Simulation summary

When tetrakis(ethylmethylamido)hafnium adsorbed on a full inhibitor layer of ethanol (bound by EtOH + OH* → C2H5O* + H2O; 5.9 per nm²) on amorphous HfO2 with 6.7 OH per nm² (1.19 nm² cell, gas at 10 Pa) is calculated with transition-state theory on ωB97M-V//r²SCAN+rVV10 (remark: not checked against measurements; crowded by its periodic images; one patch of a glass that a learned potential made; with estimated vibrations), the log10 of the equilibrium fractional coverage by the intact molecule, ignoring reactions (250 °C) is -7.1.